{"compound": "hydrogenated amorphous silicon nitride (SiN:H) with 20% H (modelled as Si44N62H26)", "system": "reaction Si-N + CH3OH → Si-OCH3 + H-N of one molecule with one Si-N bond, at one 1.74 Å bond picked as typical, with the attacked Si bonded to 1 H and 3 N, and the leaving N to 3 Si at angles of 111° and 126° to the bond", "method": "PBE0-D3(BJ) on r2SCAN+rVV10 geometries", "remark": "the same calculation in r2SCAN+rVV10 missed its lab check on reaction energies; the glass is a bond-switching model; the attacked bond doesn't fully break", "ΔEr with respect to the isolated gas molecule and the empty glass host (exothermic if < 0) [eV]": 1.97}
{"compound": "decomposition of surface-bound Mo(cyclo-CCHCHCHCHCH)(C₆H₆) to adsorbed Mo(C₆H₆) and adsorbed cyclo-CCHCHCHCHCH on molybdenum (111)", "method": "optB88-vdW//rev-vdW-DF2", "remark": "this method puts whole depositions too far uphill", "reaction energy with each species adsorbed separately [eV]": -0.17}
{"compound": "amorphous SiO2 with 4.1 OH per nm²", "system": "reaction O-H* + HfCl4 → O-HfCl3* + HCl at a full inhibitor layer of trimethoxy(propyl)silane (bound by Si(nPr)(OMe)3 + H* → SiC5H13O2* + CH4O; 2.8 per nm²), 1.45 nm² cell", "method": "r2SCAN+rVV10", "remark": "not checked against measurements; one patch of a glass that a learned potential made; the separated products may be too high; the slab has a lower form", "reaction energy from the separated reactants to the separated products [eV]": 0.47}
{"compound": "a-Al₂O₃ with a surface OH coverage of 7.2 per nm²", "system": "reaction O-H* + MoO2Cl2 → O-MoO2Cl* + HCl at a full inhibitor layer of hexanethiol (bound by HexSH + OH* → C6H13S* + H2O; 4.5 per nm²), less one molecule per cell,, 1.11 nm² supercell", "method": "HSE06-D3(BJ)//r2SCAN+rVV10", "remark": "not checked against measurements; one patch of a glass that a learned potential made; the separated products may be too high; the slab has a lower form", "reaction energy from the separated reactants to the separated products [eV]": 0.18}